At the r2SCAN level, α-tantalum metal shows a shear modulus of 67 GPa and a Young's modulus E of 181 GPa. In experiments on it, the shear modulus is 68.6 GPa (bcc) and the Young's modulus is 186 GPa (wire).
At the r²SCAN+U level, FeAsO3 in C2/m, No. 12 shows a V/N of 17.9 Å³ per atom.
According to r²SCAN+rVV10, Cs20Ag8BiAu2Ta9Te40 in F222 has an E_form of -0.76 eV atom⁻¹.
According to HSE06, ZnInGa2As3Te in Pc, No. 7 has a calculated band gap Eg of 1.17 eV.
According to r2SCAN, Zr28Ti8In8Pb5SnC20Bi6Te in Cm, No. 8 has a net spin moment of 0.00 Bohr magnetons per atom.
According to r²SCAN+rVV10, magnesium indium telluride in I-4, No. 82 has a V/N of 35.3 Å³ per atom.
At the HSE06 level, PbHf2O6 in P4_2/mnm, No. 136 shows a calculated minimum direct band gap of 3.26 eV and a calculated Eg^SOC of 3.29 eV.
According to r2SCAN, AgAuTeS3(100) in P2_1/m, No. 11 has an ionization potential of 4.74 eV.